Computed values

The (0001) surface of KCdAsO4 in R-3 was studied in r2SCAN meta-GGA, where its IP equals 5.65 eV.
In the lab, YNbO4 (C2/c) shows a density of 5.52 g/cm³. Within r2SCAN meta-GGA, monoclinic yttrium niobate is found to have a D_calc of 5.52 g/cm^3, an E_compound − E_competing phases of -111 meV atom⁻¹ and an atomization energy per atom of 7.10 eV per atom.
Within PBEsol, for its lowest face, rock salt yttrium antimonide is found to have a surface formation energy per unit area of 0.64 J/m2 and an electron work function of 4.14 eV.
rhombohedral Au2Cd3(01-18) in R-3m was studied in r2SCAN meta-GGA, where its work function equals 4.05 eV.
Within r2SCAN meta-GGA, Y7Sc24MoO48 in R-3 (remark: the magnetic order is undecided) is found to have a magnetization M of 0.04 Bohr magnetons per atom.
tetragonal BeZnGe2Sb4 in I-42m was studied in HSE06 hybrid DFT, where its magnetization M equals 0.00 Bohr magnetons per atom.
Experimentally, WO3 (P21/c) has a band gap of 2.8 eV (approximate). Within r2SCAN+rVV10, monoclinic WO3 in P21/c is found to have a calculated VBM–CBM gap of 2.26 eV.
Experiment gives Ag (Fm-3m) a mean surface energy of 1.14 J/m² (crystal-vapour). Within r2SCAN meta-GGA, 2H-silver(0001) is found to have a surface energy of 0.92 J/m2.
Within r2SCAN+rVV10, orthorhombic lead bromide iodide in Pnma is found to have a shear modulus of 11 GPa and a modulus of elasticity in tension of 27 GPa.
triclinic Cu16Al15SbSe16S16 in P1 (treated as non-magnetic) was studied in r2SCANh, where its D_calc equals 4.27 g/cm^3.
monoclinic Zr2Mo2C3 in C2/m was studied in r2SCAN, at 300 K with vibrations, where its mean atomic volume at T = 300 K (r²SCAN, lattice vibrations included) equals 13.25 A^3/atom.
Within RPBE, tetragonal Hf2Ge in I4/mcm is found to have an E_ad of O using RPBE of -2.848 eV.